MgNi2Sb (space group Fm-3m, #225) was studied in DFT (PBE), where its ΔEf equals -0.2 eV atom⁻¹.
Within DFT (r2SCAN), LiAgF4 (space group I4/mcm) is found to have a ΔEf of -1.9 eV atom⁻¹.
Within DFT (r2SCAN), cubic Cu3N is found to have a ΔEf of 0.2 eV atom⁻¹. In the lab, it shows a formation enthalpy of 74.4 kJ/mol (D0_9, 298.15 K).
Within r²SCAN+U, LiCoGeF8 (space group P-1, #2) is found to have a ΔEf of -2.6 eV atom⁻¹.
Within DFT (r2SCAN), RbCuCd3S4 (space group I-4m2, #119) is found to have a ΔEf of -0.7 eV atom⁻¹.
Within r²SCAN+rVV10, NaLa2(CO3)3F (space group P-6m2) is found to have a ΔEf of -2.6 eV atom⁻¹.
Within HSEsol, Mg2GeSe4 (space group Pnma) is found to have a ΔEf of -1.0 eV atom⁻¹.
Rb3AgO (space group Pm-3m, #221) was studied in hybrid DFT (HSE06), where its ΔEf equals -0.5 eV atom⁻¹.
Within r²SCAN+D3, YVO4 (space group I41/amd, #141) is found to have a ΔEf of -3.3 eV atom⁻¹.
Within DFT (r2SCAN), KGeH3 (space group R3m) is found to have a ΔEf of -0.2 eV atom⁻¹.
Within DFT (r2SCAN), Cr2F5 (space group P-1, #2) is found to have a ΔEf of -2.9 eV atom⁻¹.
ZnBe3O4 (space group Pmn21) was studied in hybrid DFT (HSE06), where its ΔEf equals -2.5 eV atom⁻¹.